Rb3Ag2SrF9 (C2/m) by HSE06 => sizes of the largest moments within atomic spheres (Ag) 0.63 μB, sizes of the largest moments within atomic spheres (F) 0.11 μB
CaAgIn (P-62m) by r2SCAN => interband ε2 (3 eV) 7.9, interband ε2 (5 eV) 3.2
iron orthoniobate (C2/m) by r2SCAN+U => formation energy -2.47 eV/atom
Y2Rh5Ga4 (Fmmm) by r2SCAN => nearest neighbours (Rh–Ga) 2.41 Å, nearest neighbours (Y–Ga) 3.20 Å
LaPd5Ge2 (Immm) by r2SCAN => mean Bader charge (La) 1.63 e, mean Bader charge (Pd) -0.40 e, mean Bader charge (Ge) 0.20 e
Rb3Tl3HgF8 (R-3m) by r2SCAN => formation energy -2.21 eV/atom
Ag2HgNpO6 (P-1) by r2SCAN shifted to the HSE06 gap => refractive index at 589 nm (at 52° from a) 2.41, refractive index at 589 nm (at 29° from b) 3.09, refractive index at 589 nm (at 12° from c) 3.15
Rb2LiNpS4 (P2/m) by r2SCAN+rVV10 shifted to the HSE06 gap => refractive index at 589 nm (at 47° from c) 2.34, refractive index at 589 nm (at 31° from a) 3.08, refractive index at 589 nm (along b) 4.89
Ta6VPt (Pm-3) by r2SCAN => field gradient Vzz (Ta) 20.8 ×10²¹ V/m², field gradient's asymmetry (Ta) 0.38, quadrupole coupling size (Ta) 1590 MHz, highest NQR line (Ta) 336 MHz
V2MoGe6 (C222) by r2SCAN => log moment slope with log volume 4.76, hydrostatic bulk modulus 144 GPa
In2HfI6 (R-3) by r2SCAN+rVV10 => mean electron effective mass 2.50 m_e
BaTbMn2O6 (Cmmm) by r2SCAN+U => resistivity times mean free path along worst axis 35.0 ×10⁻¹⁶ Ω m², spin polarisation of current 100 %